Calculated properties

HSE06@PBE predicts that BaI2 (Fm-3m) has a calculated minimum direct energy gap of 4.463 eV. PBEsol+D3(BJ) gives a freestanding sheet of MgZnAsCl a calculated minimum direct energy gap of 1.160 eV. DFT (LDA) predicts that Ge-II has a DOS near E_F (about ±0.2 eV) of 0.418 states/eV per atom and a Fermi velocity averaged over the Fermi surface of 13.14 10⁵ m/s. DFT (LDA) gives ScInAl2N4 (I-4) (+2% biaxial strain in the (001) plane) a calculated minimum direct energy gap of 2.534 eV. PET-MAD-S 1.6+D3(BJ) (machine-learned potential) predicts that CuBiPCl (P3m1) has an elastic stiffness coefficient c44 of 8.34 GPa and a Poisson's ratio from the Hill-averaged bulk and shear moduli of 0.298. DFT-PBE gives Ba3Hf3Al2O2 (P-4m2) a density of 7.192 g/cm³, a mean distance to the closest neighbouring atom of 2.554 angstrom, a lattice parameter a of 4.986 angstrom, a cell length c of 9.599 angstrom and a mean first-shell distance at the O site of 2.057 angstrom. MACE-MPA-0 (machine-learned potential) predicts that ordered Sn0.5625Si0.4375 (Cmm2) (+1.6% biaxial strain in the (001) plane, other dimensions held) has a strain energy of 5.297 meV/atom and a mean in-plane stress σ_∥ (positive = tensile) of 1.792 GPa. DFT-PBEsol predicts that ordered Hf0.5Zr0.5SiO4 (I-4m2) (-1.6% uniaxial strain along [100]) (remark: doubtful) has an electron effective mass of 1.77 m_e. DFT-PBEsol gives Li2HgSiTe4 (I-42m) a ΔH_f of -0.42 eV atom⁻¹. rev-vdW-DF2 gives a freestanding sheet of SnSe (on the lattice of GeSe) a valence band maximum below the vacuum level of 4.25 eV. DFT-PBE gives MoNbCN (R3m) (at 3 GPa) a volume per atom of 10.8 A^3/atom. DFT-PBE gives zinc-blende GaP (F-43m) (-1.2% biaxial strain in the (001) plane) an electron effective mass of 0.31 m_e. Experimentally, GaP (F-43m) has an electron mass of 0.25 m_e (n-type, cyclotron mass, B along [100], pulsed-field cyclotron resonance). hybrid DFT (HSE06) predicts that SiC (Iba2) has a calculated minimum direct energy gap of 2.797 eV. As measured, SiC (cubic, F-43m) has a smallest direct gap of 6.0 eV (300 K). PET-MAD-S 1.6 (machine-learned potential) gives LaAl2Ge2 (P-3m1) (+1.5% biaxial strain in the (0001) plane, other dimensions held) a lowest optical phonon frequency at Γ (imaginary shown as negative) of 91.66 cm-1. DFT-PBE gives YAl3O6 (C2/m) (-1.2% biaxial strain in the (001) plane) a calculated energy band gap of 4.59 eV. DFT (LDA) predicts that AgS (C2/c) (-0.8% biaxial strain in the (001) plane) has a DOS near E_F (about ±0.2 eV) of 0.387 states/eV per atom, a Fermi velocity averaged over the Fermi surface of 5.818 10⁵ m/s, a strain energy of 0.499 meV/atom and a mean in-plane stress σ_∥ (positive = tensile) of -0.489 GPa.